Calculated properties

r²SCAN run on LiCuO₂ (P2₁/c, No. 14) finished: ρ = 4.80 g/cm^3, energy relative to the most stable decomposition products = -61 meV per atom, cohesive energy per atom = 4.07 eV atom⁻¹
r2SCAN+U run on MnTi₂O₆ (Fddd, No. 70) finished: ρ = 4.13 g/cm^3, energy relative to the most stable decomposition products = 48 meV per atom
r²SCAN run on Mg2GeSeBr2Cl2 (P3m1) finished: ρ = 3.36 g/cm^3, energy relative to the most stable decomposition products = 31 meV per atom, cohesive energy per atom = 3.37 eV atom⁻¹
r2SCAN+rVV10 run on Sr₂C₃ (C2/m, No. 12) finished: ρ = 4.08 g/cm^3, energy relative to the most stable decomposition products = -68 meV per atom, cohesive energy per atom = 5.60 eV atom⁻¹
r²SCAN run on Ba₃Cd₄O₇ (C2/m, No. 12) finished: ρ = 6.99 g/cm^3, energy relative to the most stable decomposition products = 5 meV per atom, cohesive energy per atom = 4.10 eV atom⁻¹
r²SCAN run on La₁₁Cr₄ThN₂₀ (C2, No. 5) finished: ρ = 7.02 g/cm^3, energy relative to the most stable decomposition products = 0 meV per atom, cohesive energy per atom = 5.84 eV atom⁻¹, DOS(EF) = 0.19 per eV per atom
r²SCAN run on CaCuSF (P4/nmm, No. 129) finished: ρ = 4.28 g/cm^3, energy relative to the most stable decomposition products = 3 meV per atom, cohesive energy per atom = 4.74 eV atom⁻¹
r2SCAN+rVV10 run on LiMg2(OH)2F3 (P3m1) finished: ρ = 2.45 g/cm^3, energy relative to the most stable decomposition products = 103 meV per atom, cohesive energy per atom = 4.49 eV atom⁻¹